## triclinic C$_{26}$H$_{12}$Se$_8$ (P$\bar{1}$, no. 2)
HSE06+D3(BJ) results
calculated electronic band gap: 2.31 eV